First-principles data

Crystal, Space group, System, Method, Theoretical E_gap [eV]
monoclinic SnGeSi2O8, No. 10, "+1.5% equibiaxial strain in (001), other strain components zero", LDA, 1.83